Calculated properties

DFT (PBEsol) run on monoclinic Cd2HgSSeTe in No. 5 (remark: doubtful: it relaxed to a cell whose proportions differ from the given one's by over 8%) finished: enthalpy of mixing ΔH_mix from the Imm2 end members Cd3SSeTe and Hg3SSeTe = -5.968 meV atom⁻¹
r2SCAN+rVV10 run on hexagonal KPb2C2O6F in No. 194, sheet, layer count 2 finished: energy of cleavage = 0.66 J m⁻²
DFT (LDA) run on trigonal Ta2Sn2S7Se in No. 156, Sb(S) center (site 1 of 7), site fraction 1/28 finished: density of states within about 0.4 eV of the Fermi energy = 0.349 states/eV per atom
MVS run on B27-titanium monoboride, (110) surface, 5.4 Å thick layer finished: electron work function = 3.85 eV
DFT (r2SCAN) run on skutterudite LaOs4As12, As(Os)^{0} center, supercell size: 34 atoms, reference: pure elements finished: defect formation energy = 2.35 eV
DFT (r2SCAN) run on anti-CdI2-type dititanium monoxide in No. 164, Au(Ti) center, x_Au = 25% finished: density of states within about 0.4 eV of the Fermi energy = 0.591 states/eV per atom
r2SCAN+SOC run on monoclinic Ta5In in No. 12, vanadium substituting for Ta (site 1 of 3), site fraction 1/20 finished: density of states within about 0.4 eV of the Fermi energy = 0.844 states/eV per atom
PBE0-1/3 run on Cs2KCuF6 in Fm-3m, O substituting for F, 1 in 24 finished: net spin magnetization integrated over the cell = 9 μ_B, largest atomic spin magnetic moment = 1.371 μ_B
RS-DDH run on monoclinic Cs4HClBr2 in No. 10 finished: computed widest band gap in the vicinity of the Fermi level = 5.911 eV, computed highest occupied to lowest unoccupied eigenvalue gap = 5.911 eV
r2SCAN+SOC run on tetragonal Ti5ZnSb2 in No. 140, (101) surface, 4.6 Å thick layer (remark: doubtful: it includes the strain energy of another functional's geometry) finished: surface energy per unit area = 1.51 J m⁻²
DFT (LDA) run on tetragonal FeCoNi4S8 in No. 119, Bi(S) center (next to 1 Co and 3 Ni), site fraction 1/16 finished: density of states within about 0.4 eV of the Fermi energy = 0.574 states/eV per atom
r2SCAN+D3(BJ)-ATM run on cubic calcium pyrotantalate in No. 227, Se(O) center (next to 2 Ta), site fraction 1/28 finished: computed widest band gap in the vicinity of the Fermi level = 2.071 eV, computed highest occupied to lowest unoccupied eigenvalue gap = 2.071 eV
DFT (PBEsol) run on monoclinic Cs2HfCl4Br2 in No. 12, (100) surface, 19.1 Å thick layer finished: surface energy per unit area = 0.10 J m⁻²
PET-OMat-S+D3(BJ) (machine-learned potential) run on tetragonal silver aluminum ditelluride in No. 115 finished: second-order elastic constant C44 = 18.24 GPa, Poisson's ratio from the Hill-averaged bulk and shear moduli = 0.370, longitudinal wave velocity of the polycrystalline aggregate = 3.536 km s⁻¹, transverse acoustic velocity vT in polycrystalline form = 1.605 km s⁻¹, Debye temperature ΘD from the average sound velocity = 173.3 K
DFT (r2SCAN) run on orthorhombic Cs3ReO5 in No. 63 finished: computed widest band gap in the vicinity of the Fermi level = 3.085 eV, computed highest occupied to lowest unoccupied eigenvalue gap = 3.085 eV
DFT (PBEsol) run on tetragonal LaCoAl6 in No. 123, Ga(Al) center (5-fold site), site fraction 1/24 finished: density of states within about 0.4 eV of the Fermi energy = 0.389 states/eV per atom
HISS run on monoclinic Ni3AgSn3 in No. 8, (010) surface, 10.2 Å thick layer finished: electron work function = 4.58 eV
DFT (r2SCAN) run on rhombohedral CoAg2Al2 in No. 160, (11-20) surface, 8.4 Å thick layer finished: average nearest-neighbour interatomic distance = 2.585 Å, distance between the top and bottom atomic planes of the slab = 7.390 Å, separation of the closest pair of atoms = 2.333 Å
DFT (PBEsol) run on tetragonal V4CrMn3 in No. 123 (remark: without LO-TO splitting) finished: highest phonon wavenumber at q = 0 (without LO–TO splitting) = 375 cm^-1
DFT (PBEsol) run on trigonal Pb3Se2Te in No. 164, (11-20) surface, 4.4 Å thick layer finished: ionization energy = 4.78 eV
DFT (PBEsol) run on monoclinic Pb3Cd2S5 in No. 12, Ga(Pb) center (site 1 of 2), site fraction 1/9 finished: cell length a = 6.977 Å, b = 4.005 Å, cell length c = 16.39 Å, average distance from the dopant site to its 6 nearest neighbors = 2.582 Å, per-atom volume change ΔV/V0 = -2.165 %
PBEsol+D3 run on orthorhombic CaSn4Se6 in No. 35, (010) surface, 8.8 Å thick layer (remark: doubtful) finished: density of states within about 0.2 eV of the Fermi energy = 0.480 states/eV per atom
rev-vdW-DF2 run on LaIr4Ge6, (001) film, roughly 9 angstroms thick, using the ordered phase's crystallographic axes, outermost germanium atoms replaced by silicon finished: density of states within about 0.2 eV of the Fermi energy = 0.317 states/eV per atom
rev-vdW-DF2 run on trigonal PdNi5PtGe4 in No. 156, In(Ge) center (8-fold site), site fraction 1/12 finished: density of states within about 0.4 eV of the Fermi energy = 0.541 states/eV per atom
SevenNet-l3i5 (machine-learned potential) run on Ga2AlN3 in Cc, Cd substituting for Al, 1 in 6 finished: substitution energy E_sub = 5.14 eV
DFT (r2SCAN) run on monoclinic Ag5Cu3 in No. 12, (100) surface, 4.5 Å thick layer finished: electron work function = 4.22 eV
DFT (r2SCAN) run on rhombohedral LiSnBr3 in No. 161, (11-20) surface, 10.8 Å thick layer finished: CBM depth below vacuum = 3.60 eV
DFT (r2SCAN) run on ScHf2Al9 in P4/mmm, neutral B interstitial, 24-atom cell finished: density of states within about 0.4 eV of the Fermi energy = 0.348 states/eV per atom
hybrid DFT (HSE06) run on monoclinic Cs2CaCd2S4 in No. 12 finished: separation of the closest pair of atoms = 2.469 Å
HISS run on orthorhombic NiTi2O5 in No. 63 finished: largest atomic spin magnetic moment = 1.759 μ_B
DFT (PBEsol) run on monoclinic YSc4AlN6 in No. 6, Vac(Sc)^{0} center (site 2 of 4), cell size N_atoms = 24 (remark: doubtful: it relaxed to a cell whose proportions differ from the given one's by over 8%) finished: computed widest band gap in the vicinity of the Fermi level = 0.557 eV, computed highest occupied to lowest unoccupied eigenvalue gap = 0.000 eV
HISS run on MgLa2Y in P4mm finished: computed Eg = 0.00 eV